Ba2Au6Tl3In3 (space group Pm); optB88-vdW; density of states within about 0.4 eV of the Fermi level: 0.391 states/eV per atom
Sc3Cu4Ge4 (space group C2/m); DFT-r2SCAN; density of states within about 0.4 eV of the Fermi level: 0.237 states/eV per atom
TiLaO<sub>3</sub> (space group C2/m), (100) face, 13.1 Å thick film; DFT-HSE06 (remark: doubtful); computed smallest direct gap: 0.559 eV; vs experimental value: bulk TiLaO3 (orthorhombic perovskite, Pbnm, Pnma): band gap 0.2 eV
U2OsAl3 (space group P63/mmc); DFT-PBEsol; net magnetic moment: 0.7 μB/atom
Cu<sub>5</sub>Pt<sub>3</sub>Co (space group Fmm2); EAM (force field); volume: 12 Å³/atom
B1 S2 (space group P2₁/c), substitutional Zn on the B site (site 2 of 2), 1/8 substitution; mBEEF (remark: doubtful: it includes the strain energy of another functional's geometry); substitution energy: 1.4 eV
W3Al8 (space group C2/m); DFT-r2SCAN; lattice constant a: 9.111 Å; lattice constant b: 3.658 Å; lattice constant c: 10.02 Å; density: 7.774 g/cm³; mean distance to the nearest neighbour: 2.629 Å; β of the conventional cell: 101.0 °
TlLi<sub>3</sub> (space group Fm-3m), neutral lithium vacancy (V<sub>Li</sub>) (next to 8 Li), Li-rich case, periodic cell with 32 atoms; vdW-DF (remark: doubtful: it includes the strain energy of another functional's geometry); formation energy: 0.7 eV
Ti6Mo2AlCo3 (space group Cmmm); optPBE-vdW; density of states within about 0.4 eV of the Fermi level: 0.848 states/eV per atom; spin polarisation near the Fermi level: 6.44 %; largest spin moment on one atom: 0.544 μB
BiSn<sub>3</sub>Ag<sub>4</sub>Ba<sub>2</sub> (space group P-4m2), neutral bismuth on the silver site (Bi<sub>Ag</sub>) (site 2 of 3), simulation box of 30 atoms; DFT-r2SCAN; density of states within about 0.4 eV of the Fermi level: 0.398 states/eV per atom
VNaCs<sub>2</sub>O<sub>4</sub> (space group P2<sub>1</sub>/m), neutral interstitial copper atom (Cu<sub>i</sub>), simulation box of 32 atoms; DFT-PBEsol; net spin moment of the cell: 1 μB; largest spin moment on one atom: 0.300 μB
tetragonal ZrO<sub>2</sub>; DFT-r2SCAN; lattice constant a: 3.603 Å; lattice constant c: 5.226 Å; vs experimental value: a = 5.11 Å (tetragonal, face-centred fluorite-type cell)
AgV<sub>2</sub>Zr<sub>3</sub> (space group P4/mmm); HISS; density of states within about 0.4 eV of the Fermi level: 1.042 states/eV per atom
Ga<sub>3</sub>InSe<sub>4</sub>Te<sub>4</sub> (space group P1); DFT-PBEsol; hole mass (harmonic mean over directions): 0.240 m_e
RhCa<sub>2</sub> (space group I4/mcm); DFT-PBEsol; formation energy: -0.3 eV/atom
CuNiYMg (space group F-43m), (110) face, 6.9 Å thick film; DFT-r2SCAN; density of states within about 0.2 eV of the Fermi level: 0.675 states/eV per atom
GaTi<sub>2</sub>N (space group P6<sub>3</sub>/mmc), mercury atom occupying a gallium lattice site (Hg<sub>Ga</sub>), substituted fraction x = 1/8; DFT-r2SCAN; lattice constant a: 3.009 Å; lattice constant c: 13.33 Å; mean distance from the doped site to its 12 nearest neighbours: 2.921 Å; change in volume per atom: 1.313 %
Mn<sub>3</sub>Cr<sub>2</sub>V<sub>4</sub> (space group P-3m1); SOGGA; density of states within about 0.2 eV of the Fermi level: 0.618 states/eV per atom
CuInSn (space group P4/nmm), neutral Cu-on-In antisite, 24-atom cell; DFT-r2SCAN; mean outward shift of the defect site's first shell of neighbours: -0.032 Å; largest shift of a host atom: 0.189 Å
Al<sub>2</sub>SbBi (space group I-42d), (110) face, 8.8 Å thick film; sX-LDA; computed smallest direct gap: 1.338 eV
Rh<sub>3</sub>Ir<sub>7</sub> (space group C2/m), (010) face, 5.7 Å thick film; DFT-HSE06; work function: 5.3 eV
Rb<sub>2</sub>HOCl (space group P2<sub>1</sub>/m); sX-LDA; computed band gap: 4.7 eV
CaBaGe (space group Pnma), (100) face, 8.5 Å thick film; SOGGA; work function: 3.4 eV
MgNb2Ir3 (space group P4/mmm), (110) surface, 6.2 Å film; DFT-PBEsol; surface energy: 2.5 J/m2